Simulation summary

Within HSE, Hf on Al's site next to interstitial H in θ-Al2O3 (C2/m) (charge -1, spin 1/2, on the Al site with 6 O at a mean 1.93 Å, about Cs symmetry, nucleus: O with 3 Al at 1.77 to 1.82 Å, 3.48 Å from the atom with the most spin) is found to have a net p spin on the atom (in its PAW sphere) of 0.035 electrons.